Calculated properties

Cu2HfP2 (0001) [P-3m1], 12.2 Å film
functional: GGA-PBEsol
surface formation energy: 0.8 J/m2

α-cristobalite silicon(IV) oxide (100), 10.1 Å film
functional: GGA-PBEsol
surface formation energy: 2.0 J/m2
measured: SiO2 (phase not stated): mean surface energy 0.307 J/m² (silica)

lithium iodide (LiI) [Fm-3m], (001)-oriented surface, 5.9 Å film
functional: LAK
remark: doubtful: it includes the strain energy of another functional's geometry
surface formation energy: 0.1 J/m2

hafnium(IV) silicate (HfSiO4) [F-43m], (110)-oriented surface, 8.7 Å film
functional: GGA-PBE
surface formation energy: 1.5 J/m2

zinc blende gallium mononitride (110) [F-43m], 11.2 Å film
functional: BLYP
surface formation energy: 1.5 J/m2

t-hafnium(IV) oxide (100), 7.2 Å film
functional: WC
remark: doubtful: it includes the strain energy of another functional's geometry
surface formation energy: 1.3 J/m2

CdZnSeTe (11-20) [P3m1], 6.4 Å film
functional: PET-OMAD-S+D3(BJ) (machine-learned potential)
surface formation energy: 0.4 J/m2

gamma titanium monoaluminide (110), 14.0 Å film
functional: GGA-PBE
surface formation energy: 1.6 J/m2

CdSnPAs (11-20) [R3m], 8.5 Å film
functional: GGA-PBEsol
surface formation energy: 0.5 J/m2

W3GeSi5 (100) [Fmm2], 4.6 Å film
functional: GGA-PBE
remark: doubtful: it includes the strain energy of another functional's geometry
surface formation energy: 2.1 J/m2

Al4GeO8 [C2/m], (001) surface, 22.7 Å film
functional: MACE-MPA-0 (machine-learned potential)
surface formation energy: 1.3 J/m2

HfWVC3 [P3m1], (11-20) surface, 7.8 Å film
functional: GGA-PBEsol
remark: doubtful: it includes the strain energy of another functional's geometry
surface formation energy: 3.3 J/m2